DFT results

compound	symmetry	case	method	remark	E<sub>form</sub> [eV]
CaTaNO2	#140	Ca_Ta[0], 40-atom supercell, elemental reference states	r2SCAN+SOC	-	6.99
Al<sub>2</sub>ScYN<sub>4</sub>	P2/m	neutral aluminum antisite on the yttrium site, 32-atom supercell, referenced to the pure elements	DFT (PBEsol)	-	0.75
Zn<sub>5</sub>Cu<sub>2</sub>Rh	C2/m	neutral zinc-site vacancy (next to 4 Cu, 2 Rh and 6 Zn), 32-atom supercell, referenced to the pure elements	DFT (PBEsol)	-	1.19
SnSi<sub>2</sub>	Pm	neutral silicon-site vacancy (site 3 of 8), 24-atom supercell, Sn-rich conditions	optB86b-vdW	doubtful: it includes the strain energy of another functional's geometry	1.66
SnCuSb	P3m1	neutral tin interstitial, 27-atom supercell, referenced to the pure elements	DFT-LDA	doubtful: it includes the strain energy of another functional's geometry	-0.91
Al<sub>3</sub>N<sub>2</sub>P	Cm	neutral aluminum-site vacancy (site 2 of 6), 36-atom supercell, referenced to the pure elements	SevenNet-l3i5 (machine-learned potential)	-	2.58
Al<sub>3</sub>In<sub>3</sub>Y<sub>2</sub>N<sub>8</sub>	P-4	neutral oxygen interstitial, 32-atom supercell, referenced to the pure elements	r2SCAN meta-GGA	-	-0.26
BaAl4Se7	Pc	neutral Se vacancy (site 4 of 7), 24-atom cell, from the pure elements	vdW-DF-C09	doubtful: it includes the strain energy of another functional's geometry	2.91
KSO<sub>4</sub>	P-1	neutral potassium-site vacancy, 24-atom supercell, referenced to the pure elements	SCAN+rVV10	-	6.24
NiTiSi<sub>4</sub>	C2/m	neutral nickel antisite on the silicon site (next to 3 Si and 4 Ti), 36-atom supercell, referenced to the pure elements	SevenNet-l3i5 (machine-learned potential)	-	0.16
Bi<sub>2</sub>CdBa<sub>2</sub>	Cmc2<sub>1</sub>	neutral barium-site vacancy (7-fold site), 30-atom supercell, referenced to the pure elements	DFT (PBEsol)	-	3.61
InGa2Al2P5	I-4m2	neutral Cu interstitial, 30-atom cell, from the pure elements	HSE06 hybrid DFT	doubtful: it includes the strain energy of another functional's geometry	2.12
Al<sub>6</sub>AgNiRu<sub>2</sub>	Amm2	neutral ruthenium-site vacancy (next to 9 Al, 1 Ni and 4 Ru), 30-atom supercell, referenced to the pure elements	optB86b-vdW	doubtful: it includes the strain energy of another functional's geometry	1.91
Fe6PdNi5	Cmmm	neutral O interstitial, 36-atom cell, from the pure elements	DFT (PBEsol)	doubtful	1.11
ThCr2Si2-type Co<sub>2</sub>LaSi<sub>2</sub>	-	neutral silicon-site vacancy, 25-atom supercell, referenced to the pure elements	r2SCAN meta-GGA	-	3.40
Zn<sub>4</sub>CdS<sub>5</sub>	Cm	neutral hydrogen interstitial, 30-atom supercell, referenced to the pure elements	optB88-vdW	doubtful: it includes the strain energy of another functional's geometry	2.36